Calculated properties

BaSe$_{3}$ in No. 7 was studied in r2SCAN+rVV10, where its m*$_{DOS}$ (electrons) equals 1.5 m0, its N$_{c}$ at 300 K equals 4.8e+19 cm⁻³, its energy of the next conduction band above the lowest one equals 0.02 eV, its effective mass of holes equals 0.73 m0, its valence band DOS mass equals 1.1 m0 and its effective density of states at the valence band edge at 300 K equals 2.8e+19 cm⁻³. Within r2SCAN meta-GGA, YSe$_{2}$O$_{6}$ in No. 14 is found to have a theoretical band gap of 0.59 eV. Within r2SCAN meta-GGA, Ir$_{9}$CoV$_{2}$ in No. 123 is found to have a plasma energy of 4.66 eV, a Fermi-surface rms average of v$_{F}$ of 4.48 ×10⁵ m/s, a resistivity–mean free path product (ρλ) of 11.2 ×10⁻¹⁶ Ω m², a ħω_p,min of 3.29 eV, a maximum Drude plasma frequency of 5.21 eV and a ρλ product along the best axis of 8.79 ×10⁻¹⁶ Ω m². Within r2SCAN+rVV10 shifted to the HSE06 gap, GaAgGeSe$_{4}$ in No. 82 is found to have a zero-frequency electronic refractive index of 2.67, a high-frequency relative permittivity of 7.14, a RI at 589 nm of 2.99, an optical anisotropy Δn in the long-wavelength limit of 0.057, a Δn at 589 nm of 0.055 and a photon energy at which the direct absorption coefficient reaches 1 μm⁻¹ of 2.32 eV. Mn$_{11}$ScB in No. 1 was studied in r2SCAN meta-GGA, where its ρλ along the worst axis equals 68.2 ×10⁻¹⁶ Ω m². Ca2HfRh4As3 in P-4m2 was studied in r2SCAN meta-GGA, where its L* (CIELAB colour) equals 73, its colour parameter a* equals 1, its colour coordinate b* equals 1 and its CIELAB chroma equals 1. TaNb6Ge in R-3m was studied in r2SCAN meta-GGA, where its theoretical band gap equals 0.00 eV. NaNpO$_{6}$As in No. 2 was studied in r2SCAN meta-GGA, where its m*$_{DOS}$ (electrons) equals 2.6 m0, its N$_{c}$ at 300 K equals 1.1e+20 cm⁻³, its energy of the next same-spin conduction band above the lowest conduction band equals 0.06 eV, its exchange splitting between the conduction band minima of the two spin channels equals 0.25 eV, its valence band DOS mass equals 24 m0 and its effective density of states at the valence band edge at 300 K equals 3e+21 cm⁻³.